DFT results

[DFT (r2SCAN)] BeCuZr (P6_3/mmc): total magnetic moment per atom = 0.17 μB/atom
[r2SCAN+rVV10] BiSn (Fm-3m): total magnetic moment per atom = 0.00 μB/atom
[DFT (r2SCAN)] B2GeY2 (Cmmm): total magnetic moment per atom = 0.00 μB/atom
[r2SCAN+rVV10] titanite (CaO5SiTi) (C2/c): total magnetic moment per atom = 0.00 μB/atom
[r2SCAN+rVV10] ClSSc (Pmmn): total magnetic moment per atom = 0.00 μB/atom
[DFT (PBE)] BS2Ta2 (P-3m1): total magnetic moment per atom = 0.00 μB/atom
[DFT (r2SCAN)] Na2RhSb (F-43m): total magnetic moment per atom = 0.00 μB/atom
[DFT (r2SCAN)] K3NbO4 (P6_3mc): total magnetic moment per atom = 0.00 μB/atom
[DFT (r2SCAN)] BaNa2Se4Si (I-42m): total magnetic moment per atom = 0.00 μB/atom
[r2SCAN+rVV10] rutile-type ZrO2 (P42/mnm): total magnetic moment per atom = 0.00 μB/atom
[r2SCAN+rVV10] As2CsNbO8 (C2/m): total magnetic moment per atom = 0.00 μB/atom
[DFT (r2SCAN)] Cd2GaLi (Fm-3m): total magnetic moment per atom = 0.00 μB/atom
[DFT (r2SCAN)] NaO6ScSi2 pyroxene: total magnetic moment per atom = 0.00 μB/atom
[r2SCAN+rVV10] Te4Zr5 (I4/m): total magnetic moment per atom = 0.00 μB/atom
[r2SCAN+rVV10] ErSeI (Pmmn) (remark: 4f moments left out): total magnetic moment per atom = 0.00 μB/atom
[DFT (r2SCAN)] AsBaPd (P6_3/mmc): total magnetic moment per atom = 0.00 μB/atom